Simulation summary

- TiN (100), bare, reaction [C6H6N]* + LaCp3 → C5H5* + [C6H6N]La(C5H5)2 (LaCp3 = tris(cyclopentadienyl)lanthanum) at a full inhibitor layer of aniline (bound by aniline → C6H6N* + ½ H2; 4.5 per nm²), 1.78 nm² supercell: rev-vdW-DF2//r²SCAN+rVV10 (remark: not checked against measurements; an inhibitor lifts off the surface, over an unknown barrier; from a constrained structure, not a true saddle; its electronic state is in doubt) E$_{TS}$ relative to the separated reactants 2.47 eV, energy barrier with respect to the adsorbed state 3.16 eV
- a-HfO$_{2}$ with an OH site density of 6.7 sites/nm², reaction O-H* + Hf(NEtMe)4 → O-Hf(NEtMe)3* + HNEtMe (Hf(NEtMe)4 = tetrakis(ethylmethylamido)hafnium), 1.19 nm² supercell: HSE06-D3(BJ)//r²SCAN+rVV10 (remark: r2SCAN+rVV10 missed its lab check on barriers; crowded by its periodic images; includes a rearrangement of the surface; one patch of a glass that a learned potential made) energy barrier with respect to the adsorbed state 0.07 eV
- a-SiO$_{2}$ with a Si-CH$_{3}$ coverage of 4.1 nm⁻², reaction RuCp2 → Ru(C5H5)* + C5H5* (opening one of the surface's Si-O bonds; RuCp2 = bis(cyclopentadienyl)ruthenium), 1.45 nm² surface unit cell, gas-phase pressure of 10 Pa: transition-state theory on HSE06-D3(BJ)//r²SCAN+rVV10 (remark: r2SCAN+rVV10 missed its lab check on sticking probabilities; may include the release of crowding strain; one patch of a glass that a learned potential made; the product can fall back, so it assumes a further step that takes 1 s; the saddle may be that of another motion; the slab may have a lower form) log10(r$_{net}$ / s⁻¹) per site at 150 °C, competing reactions neglected -57.7, log10(r$_{net}$ / s⁻¹) per site at 250 °C, competing reactions neglected -49.1, log10(r$_{net}$ / s⁻¹) per site at 350 °C, competing reactions neglected -43.2, log10(r$_{net}$ / s⁻¹) per site at 450 °C, competing reactions neglected -39.0